Simulation summary

BH3 adsorbed on the Ru(10-15) surface precovered with 11.8 × 10^14 B atoms/cm², 1.35 nm² cell by rev-vdW-DF2 → d(B_ads–Ru_surf), shortest 2.24 Å, d(H_ads–Ru_surf), shortest 1.73 Å, maximum B-H bond length within the adsorbate 1.39 Å